Computed values

* trigonal ZrSiC2 (space group P3m1, No. 156): SCAN calculated E_g (direct) 0.957 eV
* rocksalt PbTe (space group Fm-3m, No. 225): PBE0@PBE calculated E_g (direct) 1.509 eV [expt.: smallest direct gap 0.32 eV (rocksalt, 300 K)]
* tetragonal Cs2InBiBrCl5 (space group I4mm, No. 107), uniaxial strain ε = -0.75% along [001]: PBE0@PBE calculated E_g (direct) 2.504 eV
* Mg2Pt3O8 (space group R-3m), +3% biaxial strain in the (10-10) plane: GLLB-SC calculated E_g (direct) 3.086 eV